Computed values

[LAK on r2SCAN geometries] amorphous InGaZnO4, O atom (bonded to 1 In, 1 Ga and 1 Zn; 3.18 Å from the defect) at interstitial H (charge -1; as H on metal; nearest metals Zn at 1.6 Å, In at 1.9 Å, Zn at 2.6 Å, Ga at 3.0 Å and In at 3.3 Å) (remark: such values missed their lab check; a learned potential made the glass; usually not the lowest form at this charge): ¹⁷O quadrupolar coupling constant C_Q = 4.65 MHz
[DFT (PBEsol)] monoclinic hafnium oxide, S_O defect, threefold O site, neutral, S relaxed off the site: closest S···O contact distance among O atoms adjacent to S or to its site before relaxation = 2.68 Å, S–O stretching force constant for the nearest O among the neighbors of S and of its initial site = 4.0 eV/Å², interatomic distance from S to its 2nd nearest O among the neighbours of S and of its original site = 2.84 Å, k_stretch(S–O) for the 2nd nearest O neighbouring S or its starting site = 2.8 eV/Å²
[r2SCAN+rVV10] amorphous SiO2 with 4.1 OH per nm², etch step (*O)2SiF2 + HCOOH(g) → (*O)SiF2(OCHO) + *OH (HCOOH breaking the Si-O back bond; once the site has reacted with 1 HF), at the Si that starts bonded to F at 1.57, F at 1.58, O at 1.60 and O at 1.61 Å, whose 1.61 Å bond breaks, 1.45 nm² cell (remark: one patch of a glass that a learned potential made; one site of one small amorphous model; the surface is metastable, as it has a lower form; charges from the smooth valence density): Bader charge of the reacting Si atom at the transition state = 3.27 e, Bader charge of the reacting H atom at the transition state = 0.70 e
[r2SCAN ΔSCF on r2SCAN+rVV10 geometries] F/Si(111) (1 ML, one F on each top Si), surface Si atom (bonded to F and 3 Si; 1.6 Å below the surface's top heavy atom; one of 9 alike) (remark: an idealized termination): Si 2p3/2 binding energy (referenced to the vacuum level, calibrated to one measured line) = 106.94 eV, Si 2p3/2 chemical shift referenced to the substrate's own Si 2p3/2 line = 0.95 eV, initial-state contribution to the Si 2p3/2 core-level shift relative to the substrate peak = 0.50 eV, screening component of the substrate-referenced silicon 2p3/2 binding-energy shift = 0.45 eV
[harmonic transition-state theory on rev-vdW-DF2] reaction Ru(C6H6)* → Ru(cyclo[CCHCHCHCHCH])* + H* on Ru(0001) (remark: this method missed its lab check on barriers): log10 of the forward rate constant in s⁻¹ at 200 °C = 1.9, log10 of the forward rate constant in s⁻¹ at 300 °C = 3.8, log10 of the forward rate constant in s⁻¹ at 400 °C = 5.1, log₁₀(k_−1/s⁻¹), reverse step, per site with θ = 1 for each reacting adsorbate, T = 300 °C = 1.7
[HSE06-D3//r2SCAN+rVV10] Ge2H6 adsorbed on hydroxylated α-Al2O3(0001), with 15.3 bridging OH per nm², coverage 0.73 per nm², intact (remark: not checked against measurements): energy of adsorption, negative when adsorption is favorable = -0.53 eV
[RPBE//rev-vdW-DF2] formation of cyclo[CCCCCH(O)CH]* and H* from cyclo[CCCCHCH(O)CH]* on the Mo(110) facet: Ea from the adsorbed reactant = 0.84 eV